First-principles data

Pt3Cu2 intermetallic (space group P4/m), (110) surface, thickness t = 17.2 Å | r2SCAN+SOC | vacuum work function 4.91 eV
La3Al4Ge2 (lanthanum aluminum germanide) (space group C2/m), (010) surface, thickness t = 8.6 Å | PBEsol | vacuum work function 3.87 eV
Y2ZnIn intermetallic (space group P4/mmm), (110) surface, thickness t = 10.1 Å | PBEsol | vacuum work function 3.69 eV
Pt2Ag intermetallic (space group P-3m1), (11-20) surface, thickness t = 12.4 Å | HISS | vacuum work function 4.83 eV
Hf2ZnSi (hafnium zinc silicide), thin (010)-oriented layer, roughly 9 angstroms thick, using the ordered phase's crystallographic axes, outermost zinc atoms replaced by cadmium | PBEsol | vacuum work function 4.19 eV
V3Mo2Cr4 (space group P-3m1), (10-10) surface, 10.8 Å film | PBEsol | vacuum work function 4.08 eV
SrPd2In intermetallic (space group P63/mmc), (10-10) surface, thickness t = 11.9 Å | HISS | vacuum work function 3.37 eV
InGaBi2, (110) film, about 13 Å thick (on the ordered crystal's own axes), with P for the outermost Bi | r2SCAN | vacuum work function 4.32 eV